formula  system  functional  remark  result
amorphous Ga-Zn-O with Ga:Zn = 2:1  O atom (bonded to 3 Ga; 3.63 Å from the defect) at interstitial H (charge +1; as a hydroxyl; nearest metals Ga at 2.4 Å, Ga at 2.5 Å, Zn at 2.5 Å, Ga at 2.6 Å and Ga at 3.4 Å)  HSE06 on r2SCAN geometries  such values missed their lab check; a learned potential made the glass; includes a lasting rearrangement of the glass  ¹⁷O quadrupole coupling constant (C_Q) 5.86 MHz
amorphous In-Ga oxide (In:Ga = 2:1)  O atom (bonded to 1 In and 2 Ga; 3.87 Å from the defect) at interstitial H (charge +1; as a hydroxyl; nearest metals In at 2.4 Å, In at 2.4 Å, In at 3.0 Å, Ga at 3.1 Å and Ga at 3.1 Å)  r²SCAN  such values missed their lab check; a learned potential made the glass  ¹⁷O quadrupole coupling constant (C_Q) 3.07 MHz; quadrupole asymmetry parameter η 0.89
amorphous In-Zn-O with In:Zn = 1:2  O atom (bonded to 1 In and 2 Zn; 3.68 Å from the defect) at an O vacancy holding one H (charge -1; as H on metal; the missing O was bonded to 2 In and 2 Zn; nearest metals Zn at 1.9 Å, In at 2.1 Å, In at 2.3 Å, Zn at 2.7 Å and Zn at 3.2 Å)  HSE06 on r2SCAN geometries  such values missed their lab check; a learned potential made the glass; it may ionize in a larger cell; metals trap two of the electrons, and in HSE06 such forms are almost never as stable as charge +1  ¹⁷O quadrupole coupling constant (C_Q) 5.09 MHz
amorphous InGaZnO_x (In/Ga/Zn molar ratio 5/1/6)  O atom (bonded to 2 In and 2 Zn; to 1 In and 3 Zn without the defect; 2.60 Å from the defect) at interstitial H (charge -1; as H on metal; nearest metals Zn at 1.7 Å, Zn at 1.9 Å, In at 2.3 Å, Zn at 2.5 Å and Zn at 3.1 Å)  r²SCAN  such values missed their lab check; a learned potential made the glass; usually not the lowest form at this charge; includes a lasting rearrangement of the glass; the sign means little, as η is near 1  ¹⁷O quadrupole coupling constant (C_Q) -2.10 MHz; quadrupole asymmetry parameter η 0.95
amorphous InGaZnO_x (In/Ga/Zn molar ratio 3/1/1)  O atom (bonded to 3 In and 1 Ga; 3.48 Å from the defect) at an O vacancy (charge 0; the missing O was bonded to 4 In; nearest metals In at 1.8 Å, In at 2.1 Å, In at 2.4 Å, In at 2.6 Å and In at 3.8 Å)  LAK on r2SCAN geometries  such values missed their lab check; a learned potential made the glass; the sign means little, as η is near 1  ¹⁷O quadrupole coupling constant (C_Q) 1.80 MHz
amorphous InGaZnO_x (In/Ga/Zn molar ratio 1/4/1)  O atom (bonded to 2 Ga and 1 Zn at 1.88 to 1.90 Å), melt-quench model no. 5, without defects  r²SCAN  such values missed their lab check; a learned potential made the glass  ¹⁷O quadrupole coupling constant (C_Q) 3.75 MHz; quadrupole asymmetry parameter η 0.22
amorphous In-Zn oxide (In:Zn = 2:1)  O atom (bonded to 3 In and 1 Zn; 3.53 Å from the defect) at interstitial H (charge -1; as a hydroxyl; nearest metals Zn at 2.3 Å, Zn at 2.4 Å, Zn at 2.7 Å, In at 2.7 Å and In at 3.0 Å)  LAK on r2SCAN geometries  such values missed their lab check; a learned potential made the glass; it may ionize in a larger cell; metals trap two of the electrons, and in HSE06 such forms are almost never as stable as charge +1  ¹⁷O quadrupole coupling constant (C_Q) 2.77 MHz
amorphous In-Ga-Zn oxide (In:Ga:Zn = 3:2:1)  O atom (bonded to 1 In, 2 Ga and 1 Zn at 1.86 to 2.22 Å), defect-free, quenched sample 4  r²SCAN  such values missed their lab check; a learned potential made the glass  ¹⁷O quadrupole coupling constant (C_Q) 2.53 MHz; quadrupole asymmetry parameter η 0.60